With PBEsol, we obtain for Cu3Ta2O8(001) (P-1) an E_surf of 0.68 J/m^2.